DFT results

[LAK ΔSCF on r2SCAN geometries] amorphous In-Ga-Zn oxide (In:Ga:Zn = 1:4:1), defect-free (remark: such values missed their lab check; a learned potential made the glass): shift of the mean binding-energy separation EB(O 1s) − EB(Ga 2p) from its crystalline β-Ga2O3 value, mean of 8 quenched samples = -0.15 eV, Δ⟨EB(O 1s) − EB(Ga 2p)⟩ relative to crystalline β-Ga2O3, minimum of 8 quenched samples = -0.23 eV, change in the average core-level binding-energy difference O 1s minus Ga 2p from crystalline β-Ga2O3, maximum among 8 quenched samples = -0.07 eV, 1σ spread of the change in the mean binding energy difference (O 1s − Ga 2p) across 8 quenched samples = 0.06 eV, Δ⟨BE(O 1s) − BE(In 3d)⟩ vs crystalline In2O3, mean of 8 quenched samples = 0.26 eV, ΔΔE_B(O 1s − In 3d), atom-averaged, relative to crystalline In2O3, lowest of 8 quenched samples = 0.11 eV